Computed values

ThAu2 intermetallic (P6/mmm), 3 GPa
functional: AM05
calculated energy gap: 0.00 eV